Calculations on a surface O atom (bonded to 2 La, and to Al of the adsorbate; 0.1 Å below the adsorbate-free surface's top heavy atom; one of 2 alike) beside the adsorbed product of the step O-H* + O-AlMeCl* → (O)2AlCl* + CH4 (earlier: AlMe2Cl monomer binds at O-H and loses Me as CH4) on hexagonal La2O3(0001) hydroxylated to 10.0 OH groups/nm² (coverage 0.83 per nm²) with r²SCAN ΔSCF on r²SCAN+rVV10 geometries (remark: its lab check passed, but had no case like this; one of several forms of this termination; the surface is metastable, as it has a lower form; the product may have lower forms; a little less sure, as it converged slowly) yield a core-level O 1s binding energy (from the vacuum level of the adsorbate-free surface, calibrated to one measured line) of 532.50 eV.
With PBEsol ΔSCF on r²SCAN+rVV10 geometries, we obtain for an O atom (bonded to 3 Pt of the surface) of adsorbed atomic O on clean Pt(111) surface (coverage 0.94 per nm²) a core-level O 1s binding energy (from the Fermi level, calibrated to one measured line) of 530.28 eV.
With r²SCAN ΔSCF on r²SCAN+rVV10 geometries, we obtain for a surface O atom (bonded to 2 Zr, and to Si of the adsorbate; 0.1 Å above the adsorbate-free surface's top heavy atom) beside intact adsorbed Si2Cl6 on bare m-ZrO2(-111) surface (coverage 0.75 per nm²) (remark: its lab check passed, but had no case like this; at best metastable, as a reacted form is lower) a core-level O 1s binding energy (from the vacuum level of the adsorbate-free surface, calibrated to one measured line) of 535.59 eV, a core-level O 1s binding-energy shift (relative to the substrate's own line) of 0.45 eV, an initial-state part of the O 1s shift (relative to the substrate's own line) of -0.04 eV and a final-state (screening) part of the O 1s shift (relative to the substrate's own line) of 0.49 eV.
Calculations on an O atom (in C12H10Co2O6; bonded to C; 2.8 Å above the adsorbate-free surface's top heavy atom) of reacted dicobalt hexacarbonyl tert-butylacetylene (rearranged) on bare (10-10) face of AlN (coverage 0.59 per nm²) with PBEsol ΔSCF on r²SCAN+rVV10 geometries (remark: its lab check passed, but had no case like this; other products may be lower; less sure, as electrons probably drifted into a level that the hole pulls down) yield a core-level O 1s binding energy (from the vacuum level of the adsorbate-free surface, calibrated to one measured line) of 538.21 eV.
With PBEsol ΔSCF on r²SCAN+rVV10 geometries, we obtain for a surface O atom (bonded to H and Si, and to Y of the adsorbate; donating an H bond to O; level with the adsorbate-free surface's top heavy atom) beside the adsorbed product of the step O-Y(MeCp)2* + O3 → O-Y(MeCp)(MeCpO3)* (earlier: Y(MeCp)3 binds at O-H and loses MeCp as MeCpH) on α-cristobalite SiO2(101) with 4.9 Q³ silanols/nm² (coverage 0.61 per nm²) (remark: its lab check passed, but had no case like this; the product may have lower forms) a core-level O 1s binding energy (from the vacuum level of the adsorbate-free surface, calibrated to one measured line) of 538.97 eV and a core-level O 1s binding-energy shift (relative to the substrate's own line) of 1.03 eV.
Calculations on a surface O atom (bonded to Ti, and to Ta of the adsorbate; accepting an H bond from O; 0.3 Å above the adsorbate-free surface's top heavy atom) beside reacted Ta(NMe2)5 (turned into C10H31N5Ta (with H from the slab, on O)) on hydroxylated anatase TiO2(001), with 4.7 terminal OH per nm² (coverage 0.78 per nm²) with PBEsol ΔSCF on r²SCAN+rVV10 geometries (remark: its lab check passed, but had no case like this; the real surface's full reconstruction is left out; other products may be lower) yield a core-level O 1s binding energy (from the vacuum level of the adsorbate-free surface, calibrated to one measured line) of 535.41 eV and a core-level O 1s binding-energy shift (relative to the substrate's own line) of -0.28 eV.
With PBEsol ΔSCF on r²SCAN+rVV10 geometries, we obtain for a surface O atom (bonded to Hf, and to Si of the adsorbate; 0.2 Å above the adsorbate-free surface's top heavy atom) beside reacted SiBr4 (split into Br3Si (on O) and Br (on Hf)) on OH-terminated amorphous HfO2 (6.7 OH nm⁻²) (coverage 0.84 per nm²) (remark: its lab check passed, but had no case like this; one small patch, and a learned potential made the glass; other products may be lower) a core-level O 1s binding energy (from the vacuum level of the adsorbate-free surface, calibrated to one measured line) of 535.31 eV and a core-level O 1s binding-energy shift (relative to the substrate's own line) of 0.80 eV.
Calculations on a surface O atom (bonded to 3 Al; 3.7 Å below the adsorbate-free surface's top heavy atom) beside intact adsorbed GaEt3 on amorphous Al2O3 with 7.2 F per nm² (coverage 0.90 per nm²) with r²SCAN ΔSCF on r²SCAN+rVV10 geometries (remark: its lab check passed, but had no case like this; one small patch, and a learned potential made the glass; the surface is metastable, as it has a lower form; a bond of the surface opens) yield a core-level O 1s binding energy (from the vacuum level of the adsorbate-free surface, calibrated to one measured line) of 537.49 eV, a core-level O 1s binding-energy shift (relative to the substrate's own line) of -0.23 eV, an initial-state part of the O 1s shift (relative to the substrate's own line) of -0.32 eV and a final-state (screening) part of the O 1s shift (relative to the substrate's own line) of 0.09 eV.
With PBEsol ΔSCF on r²SCAN+rVV10 geometries, we obtain for a surface O atom (bonded to 4 Zn; level with the adsorbate-free surface's top heavy atom) beside reacted ClF3 (split into ClF2 (on O and Zn) and F (on Zn)) on clean (10-10) surface of wurtzite ZnO (coverage 0.75 per nm²) (remark: its lab check passed, but had no case like this; other products may be lower) a core-level O 1s binding energy (from the vacuum level of the adsorbate-free surface, calibrated to one measured line) of 535.19 eV and a core-level O 1s binding-energy shift (relative to the substrate's own line) of -0.43 eV.
With PBEsol ΔSCF on r²SCAN+rVV10 geometries, we obtain for a surface O atom (bonded to H and 3 Cu; donating an H bond to O; 0.4 Å below the adsorbate-free surface's top heavy atom) beside reacted 2,2,6,6-tetramethyl-3,5-heptanedione (enol) (split into C11H19O2 (on Cu) and H (on O)) on bare (111) face of Cu2O (coverage 0.81 per nm²) (remark: its lab check passed, but had no case like this; another termination may be more stable; the surface is metastable, as it has a lower form; includes a rearrangement of the slab; other products may be lower) a core-level O 1s binding energy (from the vacuum level of the adsorbate-free surface, calibrated to one measured line) of 537.76 eV and a core-level O 1s binding-energy shift (relative to the substrate's own line) of 1.75 eV.
Calculations on an O atom (bonded to 2 Hf at 2.19 to 2.29 Å and 3 Ti at 2.21 to 2.38 Å; 1.4 Å outside the electrode's outer plane) in a stack of metal-insulator-metal stack (amorphous HfO2, TiN(111) electrodes, O excess of 5.2 atoms/nm²) with r²SCAN ΔSCF (remark: atoms' shifts narrowly missed their lab check; one small model of the interface; the stack has a lower, rebuilt form; the oxide's binding energies are probably too high) yield a core-level O 1s binding energy (from the Fermi level, calibrated to one measured line) of 531.67 eV.
Calculations on a surface O atom (bonded to Ga, and to Mo of the adsorbate; 1.1 Å above the adsorbate-free surface's top heavy atom) beside reacted MoO2Cl2 (split into ClMoO2 (on Ga and O) and Cl (on Ga)) on β-Ga2O3 (010) surface without adsorbates (coverage 0.73 per nm²) with HSE06 ΔSCF on r²SCAN+rVV10 geometries (remark: its lab check passed, but had no case like this; the surface is metastable, as it has a lower form; other products may be lower) yield a core-level O 1s binding energy (from the vacuum level of the adsorbate-free surface, calibrated to one measured line) of 536.89 eV and a core-level O 1s binding-energy shift (relative to the substrate's own line) of 0.59 eV.
With r²SCAN ΔSCF on r²SCAN+rVV10 geometries, we obtain for a surface O atom (bonded to H and Sn, and to Ga of the adsorbate; donating an H bond to O; 0.1 Å above the adsorbate-free surface's top heavy atom) beside the adsorbed product of the step O-GaEt2* + H2O → O-GaEt(OH)* + C2H6 (earlier: GaEt3 binds at O-H and loses Et as C2H6) on rutile SnO2(110) bearing terminal and bridging OH at 4.7 and 4.7 nm⁻² respectively (coverage 0.78 per nm²) (remark: its lab check passed, but had no case like this; the product may have lower forms) a core-level O 1s binding energy (from the vacuum level of the adsorbate-free surface, calibrated to one measured line) of 537.45 eV, a core-level O 1s binding-energy shift (relative to the substrate's own line) of 1.45 eV, an initial-state part of the O 1s shift (relative to the substrate's own line) of 0.49 eV and a final-state (screening) part of the O 1s shift (relative to the substrate's own line) of 0.96 eV.
Calculations on an O atom (in C3NiO3; bonded to C; one of 3 alike) of the adsorbed product of the step Ni(CO)4 → Ni(CO)3* + CO* on bare Al(111) (coverage 0.91 per nm²) with PBEsol ΔSCF on r²SCAN+rVV10 geometries (remark: its lab check passed, but had no case like this; the product may have lower forms) yield a core-level O 1s binding energy (from the Fermi level, calibrated to one measured line) of 532.96 eV.
Calculations on an O atom (in ClMoO2; bonded to Mo, and to Y of the surface) of reacted MoO2Cl2 (split into ClMoO2 (on O and Y) and Cl (on Y)) on fluorinated bixbyite Y2O3(111), with 3.1 bridging F per nm² (coverage 0.52 per nm²) with HSE06 ΔSCF on r²SCAN+rVV10 geometries (remark: its lab check passed, but had no case like this; other products may be lower; less sure, as electrons probably drifted into a level that the hole pulls down) yield a core-level O 1s binding energy (from the vacuum level of the adsorbate-free surface, calibrated to one measured line) of 536.46 eV and a core-level O 1s binding-energy shift (relative to the substrate's own line) of 2.54 eV.
With r²SCAN ΔSCF on r²SCAN+rVV10 geometries, we obtain for an O atom (bonded to P of the surface) of adsorbed atomic O on bare InP(110) (coverage 0.68 per nm²) (remark: its lab check passed, but had no case like this) a core-level O 1s binding energy (from the vacuum level of the adsorbate-free surface, calibrated to one measured line) of 534.00 eV.
With r²SCAN ΔSCF on r²SCAN+rVV10 geometries, we obtain for an O atom (in C2H2F3O2; bonded to H and C) of reacted CF3COOH (turned into C2H2F3O2 (with H from the slab, on Si)) on hydrogen-terminated silicon (111) with one hydrogen atom on each outermost silicon atom (coverage 0.87 per nm²) (remark: other products may be lower) a core-level O 1s binding energy (from the vacuum level of the adsorbate-free surface, calibrated to one measured line) of 538.24 eV.
With r²SCAN ΔSCF on r²SCAN+rVV10 geometries, we obtain for an O atom (in C5O5W; bonded to C, and to Ti of the surface; one of 4 alike) of the adsorbed product of the step W(CO)6 → W(CO)5* + CO* on bare TiN(100) (coverage 0.86 per nm²) (remark: its lab check passed, but had no case like this; the program warned about the relaxation's electronic state; the product may have lower forms) a core-level O 1s binding energy (from the Fermi level, calibrated to one measured line) of 532.94 eV.
Calculations on an O atom (bonded to C and Si; one of 2 alike) of intact adsorbed Si(OEt)4 on bare NiSi (010) substrate (Pnma axes, b < a, c) (coverage 0.44 per nm²) with PBEsol ΔSCF on r²SCAN+rVV10 geometries (remark: its lab check passed, but had no case like this; the thin slab distorts; the surface is metastable, as it has a lower form) yield a core-level O 1s binding energy (from the Fermi level, calibrated to one measured line) of 533.80 eV.
With r²SCAN ΔSCF on r²SCAN+rVV10 geometries, we obtain for an O atom (in O2; bonded to O, and to Si of the surface) of reacted O3 (split into O (on N) and O2 (on Si)) on amorphous Si3N4 slab with 4.3 F/nm² and 4.3 NH/nm² on its surface (coverage 0.86 per nm²) (remark: its lab check passed, but had no case like this; one small patch, and a learned potential made the glass; the surface is metastable, as it has a lower form; other products may be lower) a core-level O 1s binding energy (from the vacuum level of the adsorbate-free surface, calibrated to one measured line) of 537.94 eV.
With r²SCAN ΔSCF, we obtain for an O atom (bonded to 2 Zr at 2.13 to 2.23 Å and 2 Hf at 2.16 to 2.23 Å; 2.8 Å from the defect's centre; 4.1 Å into the orthorhombic Hf0.5Zr0.5O2 from the electrode's outer plane that the polarization points towards) at interstitial F (2.5 Å into the orthorhombic Hf0.5Zr0.5O2 from the electrode's outer plane that the polarization points towards) in a stack of metal–insulator–metal stack of o-Hf0.5Zr0.5O2 and two W(001) contacts, enriched in oxygen by 6.0 atoms per nm² (remark: atoms' shifts narrowly missed their lab check; one small model of the interface; the stack has a lower, rebuilt form; includes a wider rearrangement of the stack; the oxide's binding energies are probably too high) a core-level O 1s binding energy (from the Fermi level, calibrated to one measured line) of 530.94 eV.
Calculations on an O atom (in C2H6InO3; bonded to H and O; donating an H bond to O) of the adsorbed product of the step O-InMe2* + O3 → O-InMe(CH2-OOOH)* (earlier: InMe3 binds at O-H and loses Me as CH4) on hydroxylated bixbyite In2O3(111), with 3.4 bridging OH per nm² (coverage 0.56 per nm²) with r²SCAN ΔSCF on r²SCAN+rVV10 geometries (remark: its lab check passed, but had no case like this; the product may have lower forms; less sure, as electrons probably drifted into a level that the hole pulls down) yield a core-level O 1s binding energy (from the vacuum level of the adsorbate-free surface, calibrated to one measured line) of 537.58 eV, a core-level O 1s binding-energy shift (relative to the substrate's own line) of 3.71 eV and a final-state (screening) part of the O 1s shift (relative to the substrate's own line) of 0.64 eV.
Calculations on an O atom (bonded to S) of intact adsorbed SO2 on Ru(0001), with a quarter layer of O in hcp hollows (2×2) (coverage 0.99 per nm²) with PBEsol ΔSCF on r²SCAN+rVV10 geometries yield a core-level O 1s binding energy (from the Fermi level, calibrated to one measured line) of 530.21 eV.
With r²SCAN ΔSCF on r²SCAN+rVV10 geometries, we obtain for an O atom (bonded to H and C, and to Ta of the surface) of intact adsorbed EtCOOH on distorted cubic TaN(100) without adsorbates (coverage 0.65 per nm²) (remark: its lab check passed, but had no case like this; the thin slab distorts; the surface is metastable, as it has a lower form; the slab is probably too thin, so it may be 0.4 eV off; at best metastable, as a reacted form is lower) a core-level O 1s binding energy (from the Fermi level, calibrated to one measured line) of 533.73 eV.
With HSE06 ΔSCF on r²SCAN+rVV10 geometries, we obtain for a surface O atom (bonded to Ga, and to Ti of the adsorbate; 0.4 Å below the adsorbate-free surface's top heavy atom) beside the adsorbed product of the step O-TiCl3* + H2O → O-TiCl2(OH)* + HCl (earlier: TiCl4 binds at O-H and loses Cl as HCl) on OH-terminated amorphous InGaZnO4 (6.9 OH nm⁻²) (coverage 0.86 per nm²) (remark: its lab check passed, but had no case like this; one small patch, and a learned potential made the glass; the surface is metastable, as it has a lower form; the product may have lower forms) a core-level O 1s binding energy (from the vacuum level of the adsorbate-free surface, calibrated to one measured line) of 535.79 eV and a core-level O 1s binding-energy shift (relative to the substrate's own line) of 1.25 eV.
Calculations on an O atom (in C2H3O2; bonded to C; accepting an H bond from O) of reacted acetic acid (split into C2H3O2 (on Ta) and H (on O)) on OH-terminated amorphous Ta2O5 (4.7 OH nm⁻²) (coverage 0.79 per nm²) with HSE06 ΔSCF on r²SCAN+rVV10 geometries (remark: its lab check passed, but had no case like this; one small patch, and a learned potential made the glass; the surface is metastable, as it has a lower form; other products may be lower) yield a core-level O 1s binding energy (from the vacuum level of the adsorbate-free surface, calibrated to one measured line) of 536.27 eV and a core-level O 1s binding-energy shift (relative to the substrate's own line) of 0.96 eV.